Simulation summary

Crystal  System  Method  Remark  Most stable charge state over the full Si bandgap [e]
Si dangling bond (backed by three O) with added H near the interface of SiO2 on Si(001) (model 4)  3.8 Å into the amorphous SiO2 from interface 1  HISS  one site in one model; shallow levels aren't counted; a lower structure may be missing  0.00